Calculated properties

2H-WS₂:Tc (P63/mmc, [Tc] = 7.7×10²⁰ cm⁻³, 4.17% of W sites), bulk, neutral dopants in a periodic supercell, pristine r2SCAN+rVV10 lattice constants, C2v site symmetry, SOC neglected
functional: LAK on r2SCAN+rVV10 geometries
remark: not checked against measurements; another form is close in energy, and other methods may prefer it
mean energy of the lowest minority-spin Tc d level in the conduction band above the valence band edge: 1.45 eV
lower edge of the lowest minority-spin Tc d band in the conduction band relative to the VBM: 1.26 eV
top of the lowest minority-spin Tc d level in the conduction band above the valence band edge: 1.63 eV
occupancy of the lowest-energy minority-spin Tc d-like state in the CB: 0.0 %
Tc-projected weight of the lowest spin-minority Tc d state in the conduction band: 32 %